Calculated properties

| Compound | Case | Functional | Effective coordination number of Ho | Mean bond length of Ho [Å] | Effective coordination number of Hf | Mean bond length of Hf [Å] | Effective coordination number of O | Mean bond length of O [Å] |
|---|---|---|---|---|---|---|---|---|
| Ho-doped Pbcn HfO2 (6.25 cat.% Ho) with compensating O vacancies on 1.56% of O sites | no applied stress, one SQS realization with cell contents Hf30Ho2O63 | r²SCAN+rVV10 | 5.4 | 2.228 | 5.7 | 2.078 | 2.9 | 2.084 |